DFT results

Si-N bond breaking by HF (aqueous, SiO_xN_y cluster model Si(OSiH3)(NH2)2-NHSiH3) (3 further explicit waters, etchant at 1 mol/L, associative path) was studied in PBE0-D3(BJ)/SMD//B3LYP-D4 (remark: this method missed its lab check; probably overstates the barrier, as another protonated group would leave first; ωB97M-V's Si-N barriers are far below those from measured etch rates), where its Gibbs free energy barrier at 25 °C (largest rise from the reactants or any preceding minimum) equals 61.8 kJ/mol and its base-10 logarithm of the per-bond Eyring rate in s⁻¹ at 25 °C and an etchant concentration of 1 mol L⁻¹ equals 2.0. Within LC-ωPBE-D3(BJ)/SMD//B3LYP-D4, Si–N bond cleavage in the silicon nitride cluster model Si(NH2)2F-NHSiH3 by HF with HCl in aqueous solution (3 further explicit waters, etchant at 1 mol/L, its parts already together, associative path) (remark: this method missed its lab check; probably overstates the barrier, as another protonated group would leave first; ωB97M-V's Si-N barriers are far below those from measured etch rates) is found to have a Gibbs free energy barrier at 25 °C (largest rise from the reactants or any preceding minimum) of 39.0 kJ/mol and a log10 of the Eyring rate constant per bond (s⁻¹) at 25 °C and 1 M preassociated etchant of 6.0. Within ωB97M-V/SMD//B3LYP-D4, the aqueous cleavage of the Si-As bond of Si(OH)3-AsH2 (a cluster model of arsenic-doped silicon) by HF (3 further explicit waters, etchant at 1 mol/L, an alternative to the lowest path found, associative path) (remark: this method missed its lab check) is found to have a Gibbs free energy barrier at 25 °C (largest rise from the reactants or any preceding minimum) of 61.2 kJ/mol. Within LC-ωPBE-D3(BJ)/SMD//B3LYP-D4, the breaking of the silicon-silicon bond in SiH2(SiH3)-SiH3 (a molecular model of silicon) by the H2F3⁻ ion in water (3 further explicit waters, etchant at 1 mol/L, associative path) (remark: this method missed its lab check) is found to have a Gibbs free energy barrier at 25 °C (largest rise from the reactants or any preceding minimum) of 115.8 kJ/mol and a base-10 logarithm of the per-bond Eyring rate in s⁻¹ at 25 °C and an etchant concentration of 1 mol L⁻¹ of -7.5. the aqueous cleavage of the Si-O bond of Si(OSiH3)3-OSiH3 (a cluster model of SiO2) by OH⁻ (3 further explicit waters, etchant at 1 mol/L, associative path) was studied in ωB97M-V/C-PCM//B3LYP-D4 (remark: this method missed its lab check), where its Gibbs free energy barrier at 25 °C (largest rise from the reactants or any preceding minimum) equals 53.9 kJ/mol and its base-10 logarithm of the per-bond Eyring rate in s⁻¹ at 25 °C and an etchant concentration of 1 mol L⁻¹ equals 3.3. Within LC-ωPBE-D3(BJ)/SMD//B3LYP-D4, the Si-N bond-breaking reaction in wet etching of silicon nitride by aqueous HF plus H3O⁺ (cluster model SiF3-NHSiH3) (3 further explicit waters, etchant at 1 mol/L, its parts already together, associative path) (remark: this method missed its lab check; rough, as its top isn't a saddle; ωB97M-V's Si-N barriers are far below those from measured etch rates) is found to have an activation free energy at 25 °C (largest rise from the reactants or any earlier minimum, on or off the pathway) of 64.4 kJ/mol and a log10 of the Eyring rate constant per bond (s⁻¹) at 25 °C and 1 M preassociated etchant of 1.5. Within r²SCAN-D4/SMD//B3LYP-D4, the aqueous GeH3-H + F⁻ reaction (Ge–H scission) (3 further explicit waters, etchant at 1 mol/L, direct path with no adduct) (remark: this method missed its lab check; ωB97M-V's barriers for Ge and SiGe are far above those from measured etch rates) is found to have a Gibbs free energy barrier at 25 °C (largest rise from the reactants or any preceding minimum) of 151.9 kJ/mol and a base-10 logarithm of the per-bond Eyring rate in s⁻¹ at 25 °C and an etchant concentration of 1 mol L⁻¹ of -13.8. the aqueous cleavage of the Si-O bond of Si(OH)F2-OH by OH⁻ (3 further explicit waters, etchant at 1 mol/L, associative path) was studied in ωB97M-V/C-PCM//B3LYP-D4 (remark: this method missed its lab check), where its Gibbs free energy barrier at 25 °C (largest rise from the reactants or any preceding minimum) equals 67.1 kJ/mol and its base-10 logarithm of the per-bond Eyring rate in s⁻¹ at 25 °C and an etchant concentration of 1 mol L⁻¹ equals 1.0. Within ωB97M-V/C-PCM//B3LYP-D4, the aqueous cleavage of the Si-Si bond of Si(SiH3)(OH)2-SiH3 (a cluster model of silicon) by H3PO4 (3 further explicit waters, etchant at 1 mol/L, an alternative to the lowest path found, associative path) (remark: this method missed its lab check) is found to have a Gibbs free energy barrier at 25 °C (largest rise from the reactants or any preceding minimum) of 95.0 kJ/mol. Within LC-ωPBE-D3(BJ)/SMD//B3LYP-D4, the aqueous Si(OSiH3)(OH)2-OSiH3 + HF + H3O⁺ reaction (Si–O cleavage, SiO2 cluster model) (3 further explicit waters, etchant at 1 mol/L, its parts already together, an alternative to the lowest path found, associative path) (remark: this method missed its lab check) is found to have a Gibbs free energy barrier at 25 °C (largest rise from the reactants or any preceding minimum) of 72.6 kJ/mol. Within PBE0-D3(BJ)/SMD//B3LYP-D4, the aqueous HO2⁻ etch step that breaks the Ti-O bond of the TiO2 model cluster Ti(OH)3-OTi(OH)3 but not the etchant's O-O bond (3 further explicit waters, etchant at 1 mol/L, an alternative to the lowest path found, a path on which the metal first binds the new group) (remark: this method missed its lab check; the metal has fewer neighbors than in many solids, so may react far more easily than its film; the metal may hold too few waters; ωB97M-V's barriers on metals are below measured ones; forms with a further bridge, which can be much lower, were left out) is found to have a Gibbs free energy barrier at 25 °C (largest rise from the reactants or any preceding minimum) of 64.5 kJ/mol. Within LC-ωPBE-D3(BJ)/SMD//B3LYP-D4, the aqueous cleavage of the Si-O bond of Si(OH)3-OSi(OH)3 (a cluster model of SiO2) by water (helped by NH4⁺) (3 further explicit waters, etchant at 1 mol/L, an alternative to the lowest path found, associative path) (remark: this method missed its lab check) is found to have a Gibbs free energy barrier at 25 °C (largest rise from the reactants or any preceding minimum) of 90.9 kJ/mol. Within PBE0-D3(BJ)/SMD//B3LYP-D4, the oxidation of the Si–Ge bond in Si(OSiH3)(GeH3)2-GeH3 (a cluster model of native-oxide-covered SiGe) by aqueous peracetic acid (3 further explicit waters, etchant at 1 mol/L, an alternative to the lowest path found, multistep oxidation) (remark: this method missed its lab check; ωB97M-V's barriers for Ge and SiGe are far above those from measured etch rates) is found to have a Gibbs free energy barrier at 25 °C (largest rise from the reactants or any preceding minimum) of 91.2 kJ/mol. the aqueous cleavage of the Si-O bond of Si(OCH3)2(CH=CH2)-OCH3 by acid hydrolysis with H3O⁺ (3 further explicit waters, etchant at 1 mol/L, associative path) was studied in PBE0-D3(BJ)/SMD//B3LYP-D4 (remark: this method missed its lab check; probably too high, as the hydronium must stay beside the bond), where its Gibbs free energy barrier at 25 °C (largest rise from the reactants or any preceding minimum) equals 82.8 kJ/mol and its base-10 logarithm of the per-bond Eyring rate in s⁻¹ at 25 °C and an etchant concentration of 1 mol L⁻¹ equals -1.7. Si–N bond cleavage by aqueous HF2⁻ in the silicon nitride cluster model SiF3-NH2 (3 further explicit waters, etchant at 1 mol/L, associative path) was studied in r²SCAN-D4/SMD//B3LYP-D4 (remark: this method missed its lab check; another path, with a much lower barrier, may be taken instead; ωB97M-V's Si-N barriers are far below those from measured etch rates), where its Gibbs free energy barrier at 25 °C (largest rise from the reactants or any preceding minimum) equals 49.5 kJ/mol and its base-10 logarithm of the per-bond Eyring rate in s⁻¹ at 25 °C and an etchant concentration of 1 mol L⁻¹ equals 4.1. Within ωB97M-V/SMD//B3LYP-D4, Si–H oxidation in Si(SiH3)3–H (Si cluster model) by H2O2(aq) (3 further explicit waters, etchant at 1 mol/L, an alternative to the lowest path found, one-step oxidation) (remark: this method missed its lab check; a closed shell was kept, though an open one is lower; probably too high, as this functional overestimates saddles with a long O-O bond) is found to have a Gibbs free energy barrier at 25 °C (largest rise from the reactants or any preceding minimum) of 181.1 kJ/mol. Within PBE0-D3(BJ)/SMD//B3LYP-D4, the aqueous Si(CH3)2(NH2)-NHSiH3 + HF2⁻ reaction (Si–N cleavage, SiCN cluster model) (3 further explicit waters, etchant at 1 mol/L, an alternative to the lowest path found, associative path) (remark: this method missed its lab check; ωB97M-V's Si-N barriers are far below those from measured etch rates) is found to have a Gibbs free energy barrier at 25 °C (largest rise from the reactants or any preceding minimum) of 83.5 kJ/mol. the reaction Si(OH)3-SiH3 + H2O (Si-Si cleavage, aqueous, Si cluster model) (1 further explicit water, in pure water, associative path) was studied in LC-ωPBE-D3(BJ)/SMD//B3LYP-D4 (remark: this method missed its lab check), where its Gibbs free energy barrier at 25 °C (largest rise from the reactants or any preceding minimum) equals 129.5 kJ/mol and its log10 of the reaction rate per bond in 1/s from the Eyring equation for pure water at 25 °C equals -9.9. Within PBE0-D3(BJ)/SMD//B3LYP-D4, the cleavage of the Si–N bond of the silicon nitride cluster model Si(OH)3-NHSiH3 by H3PO4 in aqueous solution (3 further explicit waters, etchant at 1 mol/L, associative path) (remark: this method missed its lab check; ωB97M-V's Si-N barriers are far below those from measured etch rates) is found to have a Gibbs free energy barrier at 25 °C (largest rise from the reactants or any preceding minimum) of 39.0 kJ/mol and a base-10 logarithm of the per-bond Eyring rate in s⁻¹ at 25 °C and an etchant concentration of 1 mol L⁻¹ of 6.0. the aqueous oxidation of the Ge-Sn bond of GeH3-SnH3 (a cluster model of GeSn) by HO2⁻ (3 further explicit waters, etchant at 1 mol/L, one-step oxidation) was studied in r²SCAN-D4/SMD//B3LYP-D4 (remark: this method missed its lab check), where its Gibbs free energy barrier at 25 °C (largest rise from the reactants or any preceding minimum) equals 65.6 kJ/mol and its base-10 logarithm of the per-bond Eyring rate in s⁻¹ at 25 °C and an etchant concentration of 1 mol L⁻¹ equals 1.3. Within LC-ωPBE-D3(BJ)/SMD//B3LYP-D4, the aqueous cleavage of the Ga-P bond of GaCl2(H2O)-PH2 (a cluster model of GaP) by HF (3 further explicit waters, etchant at 1 mol/L, an alternative to the lowest path found, a path on which the metal first binds the new group) (remark: this method missed its lab check; the metal has fewer neighbors than in many solids, so may react far more easily than its film; the metal may hold too few waters; ωB97M-V's barriers on metals are below measured ones) is found to have a Gibbs free energy barrier at 25 °C (largest rise from the reactants or any preceding minimum) of 33.6 kJ/mol. the aqueous cleavage of the B-O bond of B(OH)2-OSi(OH)3 (a cluster model of borosilicate glass) by water (helped by H2PO4⁻) (3 further explicit waters, etchant at 1 mol/L, an alternative to the lowest path found, associative path) was studied in ωB97M-V/SMD//B3LYP-D4 (remark: this method missed its lab check), where its Gibbs free energy barrier at 25 °C (largest rise from the reactants or any preceding minimum) equals 33.5 kJ/mol. Within LC-ωPBE-D3(BJ)/SMD//B3LYP-D4, the reaction Si(SiH3)2(OH)-SiH3 + H2O (Si-Si cleavage, aqueous, Si cluster model) (2 further explicit waters, in pure water, an alternative to the lowest path found, associative path) (remark: this method missed its lab check) is found to have a Gibbs free energy barrier at 25 °C (largest rise from the reactants or any preceding minimum) of 135.7 kJ/mol. the aqueous cleavage of the Ge-O bond of GeH2(SiH3)-OH (a cluster model of SiGe) by HF2⁻ (3 further explicit waters, etchant at 1 mol/L, an alternative to the lowest path found, associative path) was studied in ωB97M-V/SMD//B3LYP-D4 (remark: this method missed its lab check; rough, as a constrained structure stands in for a saddle), where its Gibbs free energy barrier at 25 °C (largest rise from the reactants or any preceding minimum) equals 55.5 kJ/mol. the aqueous cleavage of the Si-C bond of Si(OH)3-C(SiH3)3 (a cluster model of SiC or SiCO) by HF2⁻ (3 further explicit waters, etchant at 1 mol/L, associative path) was studied in ωB97M-V/C-PCM//B3LYP-D4 (remark: this method missed its lab check), where its Gibbs free energy barrier at 25 °C (largest rise from the reactants or any preceding minimum) equals 83.6 kJ/mol and its base-10 logarithm of the per-bond Eyring rate in s⁻¹ at 25 °C and an etchant concentration of 1 mol L⁻¹ equals -1.8. Within PBE0-D3(BJ)/SMD//B3LYP-D4, the Si etch reaction in which HF2⁻(aq) accompanied by NH4⁺(aq) cleaves the Si-Si bond of the model cluster Si(OH)3-SiH3 (3 further explicit waters, etchant at 1 mol/L, its parts already together, associative path) (remark: this method missed its lab check) is found to have a Gibbs free energy barrier at 25 °C (largest rise from the reactants or any preceding minimum) of 81.7 kJ/mol and a log10 of the Eyring rate constant per bond (s⁻¹) at 25 °C and 1 M preassociated etchant of -1.5. Within ωB97M-V/SMD//B3LYP-D4, the aqueous cleavage of the Si-Ge bond of SiHF2-GeH3 (a cluster model of SiGe) by F⁻ (3 further explicit waters, etchant at 1 mol/L, associative path) (remark: this method missed its lab check; ωB97M-V's barriers for Ge and SiGe are far above those from measured etch rates) is found to have a Gibbs free energy barrier at 25 °C (largest rise from the reactants or any preceding minimum) of 43.3 kJ/mol and a base-10 logarithm of the per-bond Eyring rate in s⁻¹ at 25 °C and an etchant concentration of 1 mol L⁻¹ of 5.2. Within PBE0-D3(BJ)/SMD//B3LYP-D4, the aqueous cleavage of the Si-Si bond of Si(OH)3-SiH2CH3 (a cluster model of carbon-doped silicon) by OH⁻ (3 further explicit waters, etchant at 1 mol/L, associative path) (remark: this method missed its lab check; B3LYP-D4 and ωB97M-V disagree, so the saddle may be misplaced) is found to have a Gibbs free energy barrier at 25 °C (largest rise from the reactants or any preceding minimum) of 56.7 kJ/mol and a base-10 logarithm of the per-bond Eyring rate in s⁻¹ at 25 °C and an etchant concentration of 1 mol L⁻¹ of 2.9. Within PBE0-D3(BJ)/SMD//B3LYP-D4, the aqueous cleavage of the Si-Ge bond of SiH3-GeH3 (a cluster model of SiGe) by HF2⁻ (3 further explicit waters, etchant at 1 mol/L, associative path) (remark: this method missed its lab check; ωB97M-V's barriers for Ge and SiGe are far above those from measured etch rates) is found to have a Gibbs free energy barrier at 25 °C (largest rise from the reactants or any preceding minimum) of 84.6 kJ/mol and a base-10 logarithm of the per-bond Eyring rate in s⁻¹ at 25 °C and an etchant concentration of 1 mol L⁻¹ of -2.0. Si–C bond cleavage by HF in the low-k organosilicate cluster model Si(OH)3-CH3 in aqueous solution (3 further explicit waters, etchant at 1 mol/L, an alternative to the lowest path found, associative path) was studied in r²SCAN-D4/SMD//B3LYP-D4 (remark: this method missed its lab check), where its Gibbs free energy barrier at 25 °C (largest rise from the reactants or any preceding minimum) equals 152.7 kJ/mol. the aqueous cleavage of the Si-C bond of Si(OH)3-CH2OH (a cluster model of a low-k film, as made or after a plasma) by water (3 further explicit waters, in pure water, an alternative to the lowest path found, associative path) was studied in ωB97M-V/C-PCM//B3LYP-D4 (remark: this method missed its lab check), where its Gibbs free energy barrier at 25 °C (largest rise from the reactants or any preceding minimum) equals 166.4 kJ/mol. Within ωB97M-V/SMD//B3LYP-D4, H3PO4 attack on a Ge(OH)3-OSi(OH)3 cluster representing oxidized SiGe with Ge–O bond rupture in aqueous medium (3 further explicit waters, etchant at 1 mol/L, associative path) (remark: this method missed its lab check) is found to have a Gibbs free energy barrier at 25 °C (largest rise from the reactants or any preceding minimum) of 40.9 kJ/mol, a base-10 logarithm of the per-bond Eyring rate in s⁻¹ at 25 °C and an etchant concentration of 1 mol L⁻¹ of 5.6 and a log10 of the dilute-limit bimolecular TST rate constant per bond in M⁻¹ s⁻¹ at 25 °C of 5.6.